First-principles data

O vacancy near the interface of orthorhombic HfO2(100) on amorphous SiO2, 3.0 Å into the orthorhombic HfO2 from interface 1, total charge 0, reaction: among the atoms of the O vacancy + H2, a step that breaks Hf-H and forms Hf-H and Hf-H; r²SCAN (remark: one path at one site in one model; a more direct path may be much lower; a doubtful saddle; no saddle lies above both ends; not checked against measurements); apparent activation energy relative to the separated neutral site and gas-phase H2: -0.54 eV